First-principles data

We ran r2SCAN meta-GGA on Ti4SnB4S (No. 160) and found that its total magnetic moment per atom is 0.00 μB per atom.